Simulation summary

SnPt2S2Te3Se, sheet, -2.4% uniaxial strain along a shortest lattice vector
functional: vdW-DF-cx
hole conductivity effective mass (directional harmonic mean): 0.572 mₑ